- hcp copper, hcp (A3) input geometry: rev-vdW-DF2 density of electronic states g(E) within roughly 0.2 eV on either side of the Fermi level 0.336 states/eV per atom, mean Fermi velocity ⟨vF⟩ 9.548 10⁵ m/s
- fcc palladium, under an applied pressure of 5 GPa: PBE density of electronic states g(E) within roughly 0.2 eV on either side of the Fermi level 2.176 states/eV per atom, mean Fermi velocity ⟨vF⟩ 2.848 10⁵ m/s, direction-averaged ωp 7.242 eV, product of resistivity and electron mean free path, averaged over directions 4.232 10⁻¹⁶ Ω m² [expt.: Pd (Fm-3m) at ambient pressure: plasma energy 6.5 eV (crystalline, Drude range up to 0.16 eV, damping 0.16 eV, optical)]
- C1 Ge3 Si4 (space group #38), uniaxial strain ε = -1% along [010]: LDA density of electronic states g(E) within roughly 0.2 eV on either side of the Fermi level 0.102 states/eV per atom
- Al1 Ge1 Y1 (space group #63): vdW-DF-C09 density of electronic states g(E) within roughly 0.2 eV on either side of the Fermi level 0.259 states/eV per atom